First-principles data

compound & space group & system & method & remark & result \\
\hline
YVCoCu & Amm2 & - & PBEsol & - & density of states within about 0.2 eV of the Fermi level 0.748 states/eV per atom; mean Fermi velocity 1.799 10⁵ m/s \\
TaNbW₂S₈ & #25 & +3% biaxial strain in the (010) plane & PBE+D3(BJ) & - & longest distance from Nb to its first shell of neighbours 2.496 Å; strain normal to the (010) plane -0.701 % \\
GaLuO₃ & #44 & - & HSE06 & - & calculated smallest direct gap 4.635 eV \\
HfSiTe & - & ultrathin sheet & r2SCAN & - & lowest optical phonon at the zone centre (negative if imaginary) 59.52 cm⁻¹ \\
Li₈SiO₆ & #185 & +1.5% shear strain between [11-20] and [1-100] & PBEsol & - & energy relative to the unstrained cell 0.336 meV/atom; shear stress 0.831 GPa \\
Co₂Cu₂Al & #44 & -1% uniaxial strain along [100] & EAM (force field) & doubtful: it relaxed to a cell whose proportions differ from the given one's by over 8% & energy relative to the unstrained cell 0.398 meV/atom; uniaxial stress, positive in tension -1.056 GPa \\
SiSe₂ & #164 & - & LDA & - & calculated smallest direct gap 1.073 eV \\
NaInO2 & R-3m & - & PBE+D4 & - & volume 15.8 Å³ per atom \\
Ti₃Mo₃Co₇ & #160 & -1.5% biaxial strain in the (11-20) plane & PBEsol & - & volume 12.0 Å³ per atom \\
LiBe2SiGe & P4/nmm & -1.5% biaxial strain in the (001) plane, other dimensions held & r2SCAN & - & calculated band gap 0.00 eV \\
Sn₃SiS₈ & #71 & - & LDA & doubtful: it includes the strain energy of another functional's geometry & formation energy -0.33 eV per atom \\
CoSi & #216 & - & r2SCAN & - & density of states within about 0.2 eV of the Fermi level 0.460 states/eV per atom; energy relative to the P213 structure 1032 meV/atom \\
Zn₂SSe & #115 & - & PBE & - & energy relative to the R3m order -2.748 meV/atom \\
Zn₃STe₂ & #139 & - & PET-OMAD-S (machine-learned potential) & - & formation energy -0.25 eV per atom \\
Mg₂Pb₂SeTe₃ & #42 & - & PBE & - & mean electron effective mass 0.45 electron masses \\
Sn₂GeSi₂ & #44 & -1.2% uniaxial strain along [100] & r2SCAN & - & density of states within about 0.2 eV of the Fermi level 0.047 states/eV per atom; energy relative to the unstrained cell 1.280 meV/atom; uniaxial stress, positive in tension -1.236 GPa \\